TiN(100) with each replaced N exchanged for 3 F, 2.8 per nm², starting from the bare surface, recoil ejection of F from the surface, kick along the outward normal to the F atom, which has 4 F-Ti bonds to the surface and lies 2.13 Å below the highest atom, 0.71 nm² cell at 0 K, one trajectory after a recoil of 7.93 eV by r²SCAN molecular dynamics (remark: the fragment may still share charge with the slab where its flight was stopped) => normal kinetic energy of the F atom at 54.36 fs 1.99 eV, normal kinetic energy of the F atom at 65.52 fs 1.83 eV